We ran DFT-r2SCAN on Rh6PtGa in C2/m and found that its Rh 4d PDOS per atom integrated over occupied states is 8.2, its Rh 4d-band center vs. EF (occupied states) is -2.93 eV, its Pt 5d PDOS per atom integrated over occupied states is 8.8, its Pt 5d-band center vs. EF (occupied states) is -3.86 eV, its Ga 4s PDOS per atom integrated over occupied states is 1.1 and its Ga 4s-band center vs. EF (occupied states) is -7.63 eV.
We ran DFT-r2SCAN on La2AuZn3 in Pmm2 and found that its La 5d PDOS per atom integrated over occupied states is 2.6, its La 5d-band center vs. EF (occupied states) is -2.09 eV, its La 4f PDOS per atom integrated over occupied states is 0.2, its La 4f-band center vs. EF (occupied states) is -1.47 eV, its Au 5d PDOS per atom integrated over occupied states is 9.6 and its Au 5d-band center vs. EF (occupied states) is -5.00 eV.
We ran r2SCAN+rVV10 on In3ThCl7 in Cm and found that its In 5s PDOS per atom integrated over occupied states is 1.9, its In 5s-band center vs. VBM (occupied states) is -2.09 eV, its In 5p PDOS per atom integrated over occupied states is 0.8, its Th 6d PDOS per atom integrated over occupied states is 2.0, its Th 5f PDOS per atom integrated over occupied states is 0.6 and its Th 5f-band center vs. VBM (occupied states) is -2.53 eV.
When Ba3ZrTa4O15 in P4/mbm is calculated with DFT-r2SCAN, the Ba 5p PDOS per atom integrated over occupied states is 5.9, the Ba 5p-band center vs. VBM (occupied states) is -10.86 eV, the Zr 4d PDOS per atom integrated over occupied states is 1.8, the Zr 4d-band center vs. VBM (occupied states) is -3.16 eV, the Ta 5d PDOS per atom integrated over occupied states is 2.3 and the Ta 5d-band center vs. VBM (occupied states) is -3.99 eV.
When K2Ge(OH)6 in R-3 is calculated with DFT-r2SCAN, the K 3p PDOS per atom integrated over occupied states is 6.0, the K 3p-band center vs. VBM (occupied states) is -10.82 eV, the Ge 4s PDOS per atom integrated over occupied states is 0.6, the Ge 4s-band center vs. VBM (occupied states) is -7.47 eV, the Ge 4p PDOS per atom integrated over occupied states is 1.0 and the Ge 4p-band center vs. VBM (occupied states) is -4.31 eV.
We ran r2SCAN+rVV10 on Cs2Sn3Cl8 in C2/m and found that its Cs 5p PDOS per atom integrated over occupied states is 6.0, its Cs 5p-band center vs. VBM (occupied states) is -7.33 eV, its Sn 5s PDOS per atom integrated over occupied states is 1.9, its Sn 5s-band center vs. VBM (occupied states) is -4.60 eV, its Sn 5p PDOS per atom integrated over occupied states is 1.4 and its Cl 3p PDOS per atom integrated over occupied states is 5.5.
We ran DFT-r2SCAN on LaCe3Pr2N6 in C2/m and found that its La 5d PDOS per atom integrated over occupied states is 1.5, its La 5d-band center vs. EF (occupied states) is -2.51 eV, its La 4f PDOS per atom integrated over occupied states is 0.2, its La 4f-band center vs. EF (occupied states) is -2.35 eV, its Ce 5d PDOS per atom integrated over occupied states is 1.6 and its Ce 5d-band center vs. EF (occupied states) is -2.81 eV.
When SrGaO2Cl in C2/m is calculated with DFT-r2SCAN, the Cl 3p PDOS per atom integrated over occupied states is 5.7 and the Cl 3p-band center vs. VBM (occupied states) is -1.94 eV.
When YAl2N3 in Cmc21 is calculated with DFT-r2SCAN, the Y 4d PDOS per atom integrated over occupied states is 1.4, the Y 4d-band center vs. VBM (occupied states) is -2.25 eV, the Al 3p PDOS per atom integrated over occupied states is 0.8, the Al 3p-band center vs. VBM (occupied states) is -2.93 eV, the N 2p PDOS per atom integrated over occupied states is 4.5 and the N 2p-band center vs. VBM (occupied states) is -2.05 eV.
We ran r2SCAN+rVV10 on C8H20Cl4CuN2O4 in P21/c and found that its N 2p PDOS per atom integrated over occupied states is 3.9, its N 2p-band center vs. VBM (occupied states) is -8.07 eV, its H 1s PDOS per atom integrated over occupied states is 0.6, its H 1s-band center vs. VBM (occupied states) is -6.46 eV, its Cu 3d PDOS per atom integrated over occupied states is 9.4 and its Cu 3d-band center vs. VBM (occupied states) is -2.16 eV.
When Tl2SeBr4Cl2 in I4/mmm is calculated with r2SCAN+rVV10, the Cl 3p PDOS per atom integrated over occupied states is 5.4 and the Cl 3p-band center vs. VBM (occupied states) is -1.86 eV.
When NaTl3Np3S8 in R-3m is calculated with r2SCAN+rVV10, the Tl 6s PDOS per atom integrated over occupied states is 1.9, the Tl 6s-band center vs. VBM (occupied states) is -4.20 eV, the Tl 6p PDOS per atom integrated over occupied states is 0.9, the Np 6d PDOS per atom integrated over occupied states is 2.3, the Np 5f PDOS per atom integrated over occupied states is 3.9 and the Np 5f-band center vs. VBM (occupied states) is -0.82 eV.
We ran DFT-r2SCAN on Zr2Ti2Co2In5 in P2/m and found that its In 5s PDOS per atom integrated over occupied states is 1.1, its In 5s-band center vs. EF (occupied states) is -6.00 eV, its In 5p PDOS per atom integrated over occupied states is 2.3 and its In 5p-band center vs. EF (occupied states) is -3.07 eV.
When Mn2Al3 in I4/mmm is calculated with DFT-r2SCAN, the Mn 3d PDOS per atom integrated over occupied states is 5.8, the Mn 3d-band center vs. EF (occupied states) is -2.39 eV, the Al 3p PDOS per atom integrated over occupied states is 2.3 and the Al 3p-band center vs. EF (occupied states) is -3.95 eV.
When Na3LiBe2H8 in P-3m1 is calculated with DFT-r2SCAN, the H 1s PDOS per atom integrated over occupied states is 1.2 and the H 1s-band center vs. VBM (occupied states) is -1.87 eV.
When Ca2La2Pt3 in R-3m is calculated with DFT-r2SCAN, the La 5d PDOS per atom integrated over occupied states is 2.3, the La 5d-band center vs. EF (occupied states) is -2.51 eV, the La 4f PDOS per atom integrated over occupied states is 0.2, the La 4f-band center vs. EF (occupied states) is -2.65 eV, the Pt 5d PDOS per atom integrated over occupied states is 9.1 and the Pt 5d-band center vs. EF (occupied states) is -3.35 eV.
When Ba2RhPt4Sb3 in P-4m2 is calculated with DFT-r2SCAN, the Sb 5s PDOS per atom integrated over occupied states is 1.7, the Sb 5s-band center vs. EF (occupied states) is -9.95 eV, the Sb 5p PDOS per atom integrated over occupied states is 3.6 and the Sb 5p-band center vs. EF (occupied states) is -3.77 eV.
When BaMnMoO6 in P312 is calculated with r2SCAN+U, the O 2p PDOS per atom integrated over occupied states is 4.9 and the O 2p-band center vs. VBM (occupied states) is -2.38 eV.
When silver antimony sulfide in Fdd2 is calculated with DFT-r2SCAN, the Ag 4d PDOS per atom integrated over occupied states is 9.9, the Ag 4d-band center vs. VBM (occupied states) is -3.62 eV, the Sb 5s PDOS per atom integrated over occupied states is 1.9, the Sb 5s-band center vs. VBM (occupied states) is -8.97 eV, the Sb 5p PDOS per atom integrated over occupied states is 2.4 and the S 3p PDOS per atom integrated over occupied states is 4.7.
When Ba2Pd3In6 in P-62m is calculated with DFT-r2SCAN, the In 5p PDOS per atom integrated over occupied states is 2.1 and the In 5p-band center vs. EF (occupied states) is -2.68 eV.
We ran DFT-r2SCAN on LaNiPdAl5 in Imm2 and found that its La 5d PDOS per atom integrated over occupied states is 2.2, its La 5d-band center vs. EF (occupied states) is -2.38 eV, its La 4f PDOS per atom integrated over occupied states is 0.2, its La 4f-band center vs. EF (occupied states) is -1.58 eV, its Ni 3d PDOS per atom integrated over occupied states is 8.9 and its Ni 3d-band center vs. EF (occupied states) is -2.41 eV.
When ScZnIn2 in Cmcm is calculated with DFT-r2SCAN, the In 5p PDOS per atom integrated over occupied states is 2.5 and the In 5p-band center vs. EF (occupied states) is -3.30 eV.
When Tl5U2Br12 in C2/m is calculated with r2SCAN+U, the Br 4p PDOS per atom integrated over occupied states is 5.3 and the Br 4p-band center vs. EF (occupied states) is -2.60 eV.
We ran DFT-r2SCAN on NiGaSb in F-43m and found that its Ni 3d PDOS per atom integrated over occupied states is 8.9, its Ni 3d-band center vs. EF (occupied states) is -2.48 eV, its Ga 4s PDOS per atom integrated over occupied states is 1.3, its Ga 4s-band center vs. EF (occupied states) is -6.68 eV, its Ga 4p PDOS per atom integrated over occupied states is 2.1 and its Sb 5s PDOS per atom integrated over occupied states is 1.5.